First-principles data

compound & system & method & remark & mean adsorption energy per adsorbed F atom with respect to gaseous HF minus 0.5 H2, negative = exothermic [eV] \\
\hline
layer of atomic F on the Si-terminated C49-TiSi2(021) surface & axes a < c < b, 9.8 F atoms/nm² & BEEF-vdW on rescaled rev-vdW-DF2 geometries & the same calculation in rev-vdW-DF2 missed its lab check on pure metals; the real surface would probably be partly covered by its own adatoms & -1.29 \\
layer of F atoms adsorbed on the (0001) surface of Ti5Si3 terminated by Si and Ti & F areal density 10.4 atoms nm⁻² & BEEF-vdW on rescaled rev-vdW-DF2 geometries & the same calculation in rev-vdW-DF2 missed its lab check on pure metals; metastable, as a structure with one of the layer's atoms under the surface lies lower & -1.36 \\
a layer of atomic F on the Ru(0001) surface & 5.2 F atoms/nm² & RPBE on rescaled rev-vdW-DF2 geometries & the same calculation in rev-vdW-DF2 missed its lab check on pure metals & -0.14 \\
layer of atomic F on the Al-terminated γ-TiAl(110) surface & indices of the four-atom cell, 4.4 F atoms/nm² & RPBE on rescaled rev-vdW-DF2 geometries & the same calculation in rev-vdW-DF2 missed its lab check on pure metals & -1.36 \\
layer of atomic F on the Ni-terminated δ-Ni2Si(100) surface & axis setting b < a < c, F density 9.6 atoms nm⁻² & r2SCAN+rVV10 on rescaled rev-vdW-DF2 geometries & the same calculation in rev-vdW-DF2 missed its lab check on pure metals; the clean slab may be magnetic; the layer reconstructs the surface, and other reconstructions may be lower; metastable, as a structure with another adatom moved lies lower & -0.75 \\